Task: estimate the r2SCAN result for a neutral O-site vacancy in anatase HfO2 (supercell of 30 atoms, under oxygen-rich conditions).
Answer: defect formation enthalpy ΔH_f 7.2 eV

Q: What does PET-OMat-S (machine-learned potential) give for a neutral Se-site vacancy in hexagonal Ga2SeS (P-6m2) (32-atom supercell, referenced to the pure elements) (remark: doubtful: it includes the strain energy of another functional's geometry)?
A: The defect formation enthalpy ΔH_f is 2.3 eV.

Task: estimate the PET-OMat-S (machine-learned potential) result for neutral interstitial Al in monoclinic GaAlN2 (Cm) (36-atom supercell, referenced to the pure elements).
Answer: defect formation enthalpy ΔH_f 6.4 eV

Q: What does AM05 give for a neutral Sb-on-Te antisite (site 5 of 6) in a sheet of BiSb3Te6 (20-atom supercell, referenced to the pure elements) (remark: doubtful: it includes the strain energy of another functional's geometry)?
A: The defect formation enthalpy ΔH_f is 1.0 eV.

Q: What does PET-OMat-S (machine-learned potential) give for a neutral Ag-site vacancy (site 2 of 2) in cubic Ag2Cu3Se4 (P-43m) (36-atom supercell, referenced to the pure elements)?
A: The defect formation enthalpy ΔH_f is 0.1 eV.

Task: estimate the PBEsol result for neutral interstitial Ge in monoclinic CsRbGe2Br6 (Pm) (30-atom supercell, referenced to the pure elements).
Answer: defect formation enthalpy ΔH_f 1.3 eV

Task: estimate the PBEsol result for neutral Li in an interstitial position in orthorhombic Si2N2O (Cmc2_1) (30-atom supercell, referenced to the pure elements).
Answer: defect formation enthalpy ΔH_f 1.9 eV

Q: What does PBE+D3(BJ) give for neutral Li in an interstitial position in monoclinic GeSi2N4 (Cc) (28-atom supercell, referenced to the pure elements) (remark: doubtful: it includes the strain energy of another functional's geometry)?
A: The defect formation enthalpy ΔH_f is 3.5 eV.

Task: estimate the PBE result for a neutral S-site vacancy (site 1 of 6) in monoclinic PdTaNbS6 (Cm) (27-atom supercell, referenced to the pure elements) (remark: doubtful: it includes the strain energy of another functional's geometry).
Answer: defect formation enthalpy ΔH_f 2.3 eV

Task: estimate the PBEsol result for a neutral In-site vacancy (site 2 of 3) in hexagonal In7Bi (P-6m2) (supercell of 24 atoms, under indium-rich conditions).
Answer: defect formation enthalpy ΔH_f 0.4 eV

Task: estimate the PBEsol result for a neutral N-site vacancy (next to 1 Ge and 2 Si) in hexagonal Ge3Si3N8 (P-6) (28-atom supercell, referenced to the pure elements) (remark: doubtful).
Answer: defect formation enthalpy ΔH_f 4.3 eV

Q: What does PET-OMAD-S (machine-learned potential) give for a neutral Ge-site vacancy (next to 1 Ge and 3 Si) in trigonal Sn3Ge2Si (P3m1) (24-atom supercell, referenced to the pure elements)?
A: The defect formation enthalpy ΔH_f is 1.3 eV.

Q: What does MACE-MPA-0+D3(BJ) (machine-learned potential) give for a neutral O vacancy (site 1 of 3) in GeSi3O8 (C2/m) (36-atom cell, from the pure elements)?
A: The defect formation enthalpy ΔH_f is 6.1 eV.

Q: What does MACE-MPA-0 (machine-learned potential) give for a neutral Al-on-Pt antisite in cubic PtInAl (F-43m) (24-atom supercell, referenced to the pure elements)?
A: The defect formation enthalpy ΔH_f is 1.9 eV.

Task: estimate the optB88-vdW result for a neutral Te interstitial in HfPtSe2Te2 (P3m1) (24-atom cell, from the pure elements) (remark: doubtful: it includes the strain energy of another functional's geometry).
Answer: defect formation enthalpy ΔH_f 3.3 eV

Task: estimate the PET-OMAD-S (machine-learned potential) result for a neutral Ge-on-Si antisite (site 1 of 2) in CaMgGe2Si2 (R3m) (24-atom cell, from the pure elements).
Answer: defect formation enthalpy ΔH_f -0.1 eV

Task: estimate the MACE-MPA-0 (machine-learned potential) result for neutral interstitial O in hexagonal TiO2 (P6_222) (supercell of 27 atoms, under oxygen-rich conditions).
Answer: defect formation enthalpy ΔH_f 0.9 eV

Task: estimate the PBE+D3 result for a neutral Ga vacancy (site 1 of 3) in monoclinic GaTe (C2/m) (36-atom cell, Ga-rich) (remark: doubtful: it includes the strain energy of another functional's geometry).
Answer: defect formation enthalpy ΔH_f 1.7 eV

Q: What does PBEsol give for neutral H in an interstitial position in cubic SrTiO3 (40-atom supercell, referenced to the pure elements)?
A: The defect formation enthalpy ΔH_f is 3.2 eV.

Q: What does LDA give for a neutral C-site vacancy (site 3 of 4) in trigonal MoSi3C4 (P3m1) (32-atom supercell, referenced to the pure elements) (remark: doubtful: it includes the strain energy of another functional's geometry)?
A: The defect formation enthalpy ΔH_f is 1.6 eV.

Q: What does SevenNet-0 (machine-learned potential) give for a neutral Sn-on-Hf antisite (site 3 of 3) in tetragonal Hf4SnGeSi2O16 (P-4m2) (24-atom supercell, referenced to the pure elements)?
A: The defect formation enthalpy ΔH_f is 6.5 eV.

Q: What does LDA give for a neutral In-site vacancy in ZB InAs (supercell of 32 atoms, under arsenic-rich conditions)?
A: The defect formation enthalpy ΔH_f is 2.9 eV.

Q: What does PBEsol give for a neutral H interstitial in Ba3SrSi8 (R32) (24-atom cell, from the pure elements)?
A: The defect formation enthalpy ΔH_f is 0.1 eV.

Task: estimate the PBE result for a neutral Te-site vacancy in tetragonal Ba2CuO2Te (P4/mmm) (24-atom supercell, referenced to the pure elements).
Answer: defect formation enthalpy ΔH_f 1.3 eV